beta-Ti by DFT-PBEsol → density 4.836 g/cm³, mean distance to the nearest neighbour 2.774 Å, lattice constant a 3.203 Å, shortest distance from Ti to another atom 2.774 Å [lab value: density = 4.4 g/cm³ (β, bcc, high-temperature phase), a = 3.307 Å (β)]
MoHfS$_4$ in #187 by r2SCAN+D3(BJ) → density 5.602 g/cm³, mean distance to the nearest neighbour 2.477 Å, lattice constant a 3.346 Å, lattice constant c 12.31 Å, mean distance from the Hf site to its 6 nearest neighbours 2.508 Å